Calculated properties

An O atom (neighbours Zn at 1.89 Å (which has 4 O), Zn at 1.94 Å (3 O), In at 2.05 Å (4 O); 2.42 Å from the defect) at an O vacancy holding one H (charge +1; as H on metal; the missing O was bonded to 2 In and 2 Zn; nearest metals Zn at 1.9 Å, Zn at 1.9 Å, In at 2.1 Å, In at 2.5 Å and Zn at 3.7 Å) in amorphous In-Ga-Zn oxide (In:Ga:Zn = 3:1:1) was studied in HSE06 ΔSCF on r2SCAN geometries (remark: not checked against measurements; a learned potential made the glass; without the cell's charged background, about 0.2 eV higher per unit of positive charge), where its core-level O 1s binding-energy shift (relative to its element's mean in the defect-free film) equals -0.32 eV. the reaction Zr(CH3O)(MeCp)2* → Zr(CH3O)(MeCp)* + (MeCp)* on Si-terminated ZrSi2(021) (axes c < a < b) was studied in r2SCAN+rVV10//rev-vdW-DF2 (remark: the same calculation in rev-vdW-DF2 missed its lab check; a much lower path may exist), where its activation barrier from the adsorbed reactant equals 1.19 eV. substitutional Sc_Hf in a Mo(110)/m-HfO2(010)/Mo(110) stack with 5.6 excess O atoms per nm² (in monoclinic HfO2, 3.2 Å from the outermost electrode layer at interface 1, site with 7 O nearest neighbours, areal density 9.4×10¹³ cm⁻²) was studied in r²SCAN (remark: one site in one model; not checked against measurements), where its formation energy at the electrode's Fermi level (against hcp Sc and hcp Hf) equals -0.17 eV. Within r2SCAN ΔSCF on r2SCAN+rVV10 geometries, an In atom (in C2H6In; bonded to 2 C, and to P and In of the surface) of reacted InMe3 (split into C2H6In (on In and P) and CH3 (on P)) on InP(110) (clean surface) (areal coverage of 0.68 per square nanometer) (remark: its lab check passed, but had no case like this; other products may be lower) is found to have a core-level In 3d5/2 binding-energy shift (relative to the substrate's own line) of -0.74 eV, an initial-state part of the In 3d5/2 shift (relative to the substrate's own line) of -1.04 eV and a final-state (screening) part of the In 3d5/2 shift (relative to the substrate's own line) of 0.30 eV. Within DD-PBE0, interstitial H in amorphous In-Sn oxide (In:Sn = 5:1) (155-atom sample no. 4, Fermi level at the conduction band minimum, against ½H2) (remark: a learned potential made the glass; not checked against measurements; includes a lasting rearrangement of the glass) is found to have a formation energy at the most stable site (charge -1, as a hydroxyl beside two trapped electrons) of -0.36 eV. Within ωB97X-D3(BJ), the gas-phase protolysis Ru(acac)3 + HCl → Ru(acac)2Cl + Hacac (Hacac: acetylacetone (enol), acac: acetylacetonate) is found to have an activation entropy at 298 K and 1 bar (from separated reactants, doublet path) of -153.5 J/(mol K) and a zero-point contribution to the activation enthalpy (from separated reactants, doublet path) of 11.5 kJ/mol. The reaction Ni* + 2 F* + 2 Ga(NMe2)3(g) → Ni vacancy + Ni(NMe2)2(g) + 2 GaF(NMe2)2(g) at a top Ni atom (originally bonded to 5 F) on (110) NiF2 surface (in-plane supercell area: 1.20 nm2) was studied in RPBE//r2SCAN+rVV10 (remark: r2SCAN+rVV10 missed its lab check on which materials etch; its electronic state is in doubt), where its overall reaction energy per atom removed equals 1.16 eV. Iron interstitial migration in TaSi2 (space group P6222) was studied in PBEsol on r2SCAN geometries (remark: not checked against measurements), where its migration barrier (along [001]) equals 2.70 eV, its migration barrier (in all three dimensions) equals 2.80 eV and its solution energy at the highest saddle (against bulk Fe) equals 4.13 eV. a single Co adatom on Al(111) with Pt in a quarter of its top layer was studied in GGA-PBEsol (remark: the same calculation in r2SCAN+rVV10 missed its lab check on metal adatoms; a lower site may have been missed; the adatom is metastable, as it's lower once it enters or rearranges the surface; functionals disagree on its spin; the added element's arrangement is assumed), where its adsorption energy from the free atom (negative if bound) equals -4.286 eV. Within r2SCAN on r2SCAN+rVV10 geometries, an O atom (in C4H10AlO; bonded to C and Al, and to Ge of the surface) of the adsorbed product of the step AlMe2(OiPr) → AlMe(OiPr)* + Me* on bare Ge(100), with buckled dimers (p(2×2)) (coverage 0.78 per nm²) (remark: the product may have lower forms) is found to have a Bader charge of O (ground state) of -1.37 e, a Bader charge of O (with the core hole, counting its charge) of -0.83 e and an adsorbate's gain of Bader electrons with the core hole (which overstates the charge transfer) of 0.32. Within LAK on r2SCAN geometries, R3m InGaZnO4 with 11.1% of the Zn atoms replaced by Sb (1.4×10²¹ cm⁻³) (Ga/Zn layer-ordered crystal, periodic neutral dopants on Cs sites, pristine r2SCAN cell, no SOC) (remark: the same calculation in HSE06 missed its lab check; another form is close in energy, and other methods may prefer it) is found to have a rise of the absorption edge (undoped host with as many electrons in rigid bands) of 1.323 eV, an optical effective mass (undoped host with as many electrons in rigid bands) of 0.466 m_e and a unscreened plasma energy (undoped host with as many electrons in rigid bands) of 2.01 eV. the reaction HCOOH* → COOH* + H* on Mo(110) precovered with 3.6 PF3 per nm² (1.12 nm² cell) was studied in harmonic transition-state theory on r2SCAN+rVV10//rev-vdW-DF2 (remark: the same calculation in rev-vdW-DF2 missed its lab check on clean surfaces' barriers; any barrier to entering the layer is left out), where its log10 of the reaction probability per collision from the gas (300 °C, if the layer doesn't block it) equals 0.0. Within ωB97M-V/C-PCM//B3LYP-D4, the aqueous cleavage of the Si-O bond of Si(OH)2-O in the ring Si(OH)2O(SiH2O)3 (a cluster model of SiO2) by HF with HCl (3 further explicit waters, etchant at 1 mol/L, its parts already together, associative path) (remark: this method missed its lab check) is found to have a Gibbs energy of the product complex relative to the separated reactants (25 °C) of 8.1 kJ/mol. the reaction Ti(N(CH3)2)3(Cp)* → Ti(CH3NCH2)(N(CH3)2)2(Cp)* + H* on Si-terminated C54-TiSi2(111) precovered with 4.4 I per nm² (periodic surface cell of 1.82 square nanometres) was studied in harmonic transition-state theory on RPBE//rev-vdW-DF2 (remark: may be too fast, as any rise to the separated fragments isn't counted; the reactant is unbound in this method, so this means little), where its log10 of the forward rate constant in s⁻¹ (200 °C) equals -1.5, its log10 of the forward rate constant in s⁻¹ (300 °C) equals 0.7 and its log10 of the forward rate constant in s⁻¹ (400 °C) equals 2.3. Within HSE06 on r2SCAN geometries, GaAs (F-43m) with Sc on 6.25% of the Ga sites (1.4×10²¹ cm⁻³) (periodic array of neutral dopants, at the undoped r2SCAN lattice, no spin-orbit coupling) (remark: not checked against measurements) is found to have a mean energy of the lowest Sc d level in the conduction band (above the valence band edge) of 2.57 eV, a bottom of the lowest Sc d level in the conduction band (above the valence band edge) of 2.11 eV, a top of the lowest Sc d level in the conduction band (above the valence band edge) of 2.74 eV, a filling of the lowest Sc d level in the conduction band of 0.0 % and a share on Sc of the lowest Sc d level in the conduction band of 50 %. A Zn atom (bonded to 4 O; 3.82 Å from the defect) at an O vacancy (charge 0; the missing O was bonded to 2 Ga and 1 Zn; nearest metals Zn at 1.4 Å, Ga at 1.7 Å, Ga at 3.0 Å, Ga at 3.1 Å and Ga at 3.4 Å) in amorphous Ga-Zn-O with Ga:Zn = 1:1 was studied in r²SCAN (remark: such values missed their lab check; a learned potential made the glass), where its quadrupole coupling C_Q of ⁶⁷Zn equals -28.4 MHz and its field-gradient asymmetry η equals 0.40. Within r2SCAN+rVV10, the previously adsorbate-free (10-10) face of GaN loaded with 4.1 HBr per square nanometer (in-plane supercell area: 0.99 nm2) is found to have a shift of the vacuum level from the unmodified surface (against the potential deep in the slab) of 1.16 eV. Within RPBE//rev-vdW-DF2, the reaction Ru(C6H6)(chd)* → Ru(cyclo[CCHCHCHCHCH])(chd)* + H* on Al-terminated RuAl(100) precovered with 1.2 chd per nm² (1.61 nm² cell, chd: 1,3-cyclohexadiene) (remark: the barrier may be too low, as DFT didn't follow the whole path) is found to have an energy of the transition state less that on the clean surface, both relative to the gas of 0.27 eV. Within RPBE on r2SCAN+rVV10 geometries, a shorted capacitor of polar (Pca21) Hf0.5Zr0.5O2 (111) between Rh(111) electrodes (6 cation planes thick, ordered alloy, fcc Rh strained to fit the film, abrupt single-domain model, polarization counted from cubic fluorite, with 1/2 O removed and 1/2 F added for each outermost cation at its top interface, polarized away from the top interface) (remark: not checked against measurements; includes any change in the interface's reconstruction) is found to have an energy change from the stoichiometric interface (relative to O2 and F2 at 0 K, uncorrected) of -0.36 eV per O replaced. A Zn atom (neighbours O at 1.79, 1.82 and 2.11 Å; nearest metal Zn at 3.02 Å; 2.32 Å from the defect) at an O vacancy (charge +2; the missing O was bonded to 5 Zn; nearest metals Zn at 2.3 Å, Zn at 2.3 Å, Zn at 2.4 Å, Zn at 2.6 Å and Zn at 2.7 Å) in amorphous Ga-Zn-O with Ga:Zn = 1:5 was studied in HSE06 on r2SCAN geometries (remark: such values missed their lab check; a learned potential made the glass; includes a lasting rearrangement of the glass), where its quadrupole coupling C_Q of ⁶⁷Zn equals -57.6 MHz and its field-gradient asymmetry η equals 0.74. A suspended (10-10)-oriented film, 0.71 nm in thickness, of Ta2N (space group P-3m1) (8 atomic planes, both surfaces truncated at the Ta plane 0.89 Å above the next Ta plane, current in the [0001] direction at 300 K) was studied in RPBE on rescaled r2SCAN geometries (remark: not checked against measurements; functionals differ widely on its moments), where its ballistic conductance per width (Fermi level shifted by -0.2 eV) equals 6.44 G₀/nm, its ballistic conductance per width (Fermi level shifted by -0.1 eV) equals 7.45 G₀/nm, its ballistic conductance per width (Fermi level shifted by +0.1 eV) equals 6.01 G₀/nm and its ballistic conductance per width (Fermi level shifted by +0.2 eV) equals 6.35 G₀/nm. An O atom (bonded to 1 In and 3 Ga; 3.85 Å from the defect) at interstitial H (charge -1; as a hydroxyl; nearest metals Zn at 2.3 Å, Ga at 2.5 Å, In at 2.7 Å, In at 3.0 Å and Ga at 3.1 Å) in amorphous mixed oxide of indium, gallium and zinc in the atomic proportions 2:3:1 was studied in LAK on r2SCAN geometries (remark: such values missed their lab check; a learned potential made the glass; it may ionize in a larger cell; metals trap two of the electrons, and in HSE06 such forms are almost never as stable as charge +1; includes a lasting rearrangement of the glass), where its quadrupole coupling C_Q of ¹⁷O equals 3.81 MHz. Pd_{C} in Si2CN4 (space group Aea2) was studied in DD-RSH-CAM (remark: less sure for a partly filled d or f shell), where its transition level above valence band (+1/0) equals 2.25 eV, its transition level below conduction band (+1/0) equals 5.21 eV, its transition level above valence band (0/-1) equals 3.98 eV, its transition level below conduction band (0/-1) equals 3.48 eV, its transition level above valence band (-1/-2) equals 4.42 eV and its transition level below conduction band (-1/-2) equals 3.04 eV. Within r2SCAN+rVV10, ferroelectric t-PbZr0.5Ti0.5O3(001) (P4mm) between (001)-oriented vanadium plates with no voltage across them (16 cation planes thick, ending in (Zr,Ti)O2 below and PbO above, ordered alloy, bcc V strained to fit the film, single domain, polarized away from the top interface, planes counted from the interface that the polarization points away from) (remark: not checked against measurements; the electrode is strained by up to 5.3%; an interface reacted) is found to have an out-of-plane polar cation-anion offset in cation plane 7 of 0.40 Å, an out-of-plane polar cation-anion offset in cation plane 8 of 0.30 Å, an out-of-plane polar cation-anion offset in cation plane 9 of 0.40 Å, an out-of-plane polar cation-anion offset in cation plane 10 of 0.30 Å, an out-of-plane polar cation-anion offset in cation plane 11 of 0.40 Å and an out-of-plane polar cation-anion offset in cation plane 12 of 0.30 Å.